Simulation summary

Formula	Space group	System	Theory	Remark	Result
wurtzite AlN	-	palladium substituting for aluminum (PdAl), charge -2, spin 1/2, about Cs symmetry, nucleus: N with 3 Al at 1.79 to 1.82 Å and 1 Pd at 2.20 Å, 2.2 Å from the atom with the most spin, mean of 2 alike	r2SCAN on HSE06 geometries	in a test radical the isotropic part was over 25% off the all-electron value	a_iso(¹⁴N) 5.32 MHz; axial part b of the ¹⁴N hyperfine interaction (A∥ = a_iso + 2b) 3.10 MHz
wurtzite GaN	P6₃mc	palladium substituting for gallium (PdGa), charge 0, spin 3/2, about C3v symmetry, nucleus: N with 4 Ga at 1.94 to 1.95 Å, 4.92 Å from the atom with the most spin, mean of 6 alike	HSE	-	a_iso(¹⁴N) 1.05 MHz; axial part b of the ¹⁴N hyperfine interaction (A∥ = a_iso + 2b) 0.32 MHz; quadrupolar coupling constant CQ for nitrogen-14 -0.10 MHz; quadrupolar asymmetry parameter ηQ 0.51; integrated spin magnetization in the atom's Voronoi volume 0.016 electrons; s-projected spin magnetization within the atom's PAW sphere 0.001 electrons
BN	F-43m	vanadium (V, which isn't a vacancy) on B's site, charge -1, spin 3/2, about C3v symmetry, nucleus: N with 3 B at 1.50 Å and 1 V at 1.85 Å, 1.85 Å from the atom with the most spin	r2SCAN on HSE06 geometries	in a test radical the isotropic part was over 25% off the all-electron value	a_iso(¹⁴N) -1.04 MHz; axial part b of the ¹⁴N hyperfine interaction (A∥ = a_iso + 2b) 0.69 MHz
sinoite (Si₂N₂O)	-	nitrogen–carbon complex (NO–CN), charge +1, spin 1/2, about C1 symmetry, nucleus: N with 1 C at 1.48 Å and 2 Si at 1.71 to 1.87 Å, part of the defect and with the most spin	HSE	-	a_iso(¹⁴N) 20.2 MHz; axial part b of the ¹⁴N hyperfine interaction (A∥ = a_iso + 2b) 23.6 MHz; quadrupolar coupling constant CQ for nitrogen-14 -3.25 MHz; quadrupolar asymmetry parameter ηQ 0.77; integrated spin magnetization in the atom's Voronoi volume 0.455 electrons; s-projected spin magnetization within the atom's PAW sphere 0.013 electrons
beta-Si₃N₄	-	aluminum–aluminum complex (AlSi–AlSi), charge -1, spin 1/2, about Cs symmetry, nucleus: N with 1 Si at 1.73 Å and 2 Al at 1.87 Å, with the most spin	r2SCAN on HSE06 geometries	in a test radical the isotropic part was over 25% off the all-electron value	a_iso(¹⁴N) 43.3 MHz; axial part b of the ¹⁴N hyperfine interaction (A∥ = a_iso + 2b) 35.0 MHz
cubic GaP	-	vacancy–nitrogen complex (VP–NP), charge 0, spin 1/2, about C1 symmetry, nucleus: N with 4 Ga at 2.03 to 2.06 Å, part of the defect, 2.06 Å from the atom with the most spin	PBEsol on HSE06 geometries	this charge is never the stable one	a_iso(¹⁴N) 38.3 MHz; axial part b of the ¹⁴N hyperfine interaction (A∥ = a_iso + 2b) 2.74 MHz; quadrupolar coupling constant CQ for nitrogen-14 -0.39 MHz; integrated spin magnetization in the atom's Voronoi volume 0.073 electrons